Task: estimate the PBE0-D3(BJ) result for gaseous Li(triaz) (triaz: 1,3-diisopropyltriazenido).
Answer: central-atom-to-ligand Li-N distance 1.889 Å, q(Li) of the central atom, IAO 0.75 e and atoms-in-molecules (AIM) charge of the central Li atom 0.91 e